Calculated properties

a free-standing (010) film of 6 cation layers cut from non-polar orthorhombic (Pbcn) HfO2 (indexed on a 4.9 × 5.7 × 5.2 Å cell, bare) was studied in r2SCAN+rVV10 (remark: not checked against measurements), where its eff. coordination no., cation layer 1 from the surface, avg. of both faces equals 4.8, its eff. coordination no., cation layer 2 from the surface, avg. of both faces equals 5.8 and its eff. coordination no., cation layer 3 from the surface, avg. of both faces equals 5.9.
a free-standing (110) slab of monoclinic (P21/c) ZrO2 with 8 cation layers (ε∥ = -1.5% (biaxial), no surface passivation) was studied in r2SCAN+rVV10 (remark: not checked against measurements), where its eff. coordination no., cation layer 1 from the surface, avg. of both faces equals 5.4, its eff. coordination no., cation layer 2 from the surface, avg. of both faces equals 6.5, its eff. coordination no., cation layer 3 from the surface, avg. of both faces equals 6.8 and its eff. coordination no., cation layer 4 from the surface, avg. of both faces equals 6.7.